First-principles data

With r²SCAN, we obtain for MgFeAl2Cr2O8 (Imm2) a density of 4.36 g/cm³, an energy above competing phases of 18 meV/atom and a cohesive energy of 5.78 eV/atom.
Calculations on Y<sub>6</sub>ZrN<sub>6</sub>F<sub>2</sub> (R-3m) with r²SCAN+rVV10 yield a density of 5.94 g/cm³, an energy above competing phases of 26 meV/atom, a cohesive energy of 6.60 eV/atom and a states at Fermi level of 0.18 per eV per atom.
Calculations on CsScZr<sub>3</sub>N<sub>5</sub> (R3m) with r²SCAN+rVV10 yield a density of 6.23 g/cm³, an energy above competing phases of 18 meV/atom, a cohesive energy of 6.44 eV/atom and a states at Fermi level of 0.13 per eV per atom.
With r²SCAN+U, we obtain for Ca<sub>2</sub>MgFe(CO<sub>3</sub>)<sub>4</sub> (P-1) a density of 3.08 g/cm³ and an energy above competing phases of 1 meV/atom.
Calculations on K<sub>2</sub>Yb<sub>7</sub> (P-3m1) with r²SCAN+rVV10 yield a density of 5.99 g/cm³, a cohesive energy of 1.84 eV/atom and a states at Fermi level of 0.959 per eV per atom.
Calculations on In<sub>3</sub>AlS<sub>6</sub> (R3) with r²SCAN yield a density of 4.47 g/cm³ and a cohesive energy of 3.70 eV/atom.
Calculations on WMoO<sub>6</sub> (P3m1) with r²SCAN yield a density of 5.11 g/cm³, an energy above competing phases of 30 meV/atom and a cohesive energy of 5.99 eV/atom.
With r²SCAN, we obtain for Ag<sub>2</sub>Te<sub>3</sub>O<sub>8</sub> (P-1) a density of 6.36 g/cm³, an energy above competing phases of 27 meV/atom and a cohesive energy of 3.55 eV/atom.